Simulation summary

## SnYNa (space group P4/nmm)
the relaxation of a second structure type (r2SCAN) results
calculated half-Heusler KS band gap E_g^KS: 0.89 eV